First-principles data

α-quartz SiO2 (P3_221, #154), aluminum–zirconium complex (AlSi–ZrSi), charge 0, spin 1/2, about C1 symmetry, nucleus: Si with 4 O at 1.60 to 1.62 Å, 4.78 Å from the atom with the most spin by r²SCAN on HSE06 geometries (remark: HSE06, which gave the structure, may spread the hole too far; the isotropic part lacks core polarization) → Fermi-contact hyperfine coupling a for silicon-29 1.02 MHz, ²⁹Si anisotropic HFCC A_aniso (A∥ = A_iso + 2A_aniso) -0.12 MHz
monoclinic HfO2 (P2_1/c, #14), strontium–tantalum complex (SrHf–TaHf), charge 0, spin 1/2, about C1 symmetry, nucleus: Hf with 7 O at 2.03 to 2.23 Å, 3.09 Å from the atom with the most spin by PBEsol on HSE06 geometries (remark: the isotropic part lacks core polarization) → ¹⁷⁷Hf isotropic hyperfine parameter a_iso -7.02 MHz, dipolar ¹⁷⁷Hf hyperfine coupling constant T (A∥ = a_iso + 2T) -0.28 MHz